DFT results

1. L12 TiCo3: r2SCAN (remark: has imaginary modes) most imaginary phonon frequency -190 cm-1, highest phonon frequency 302 cm-1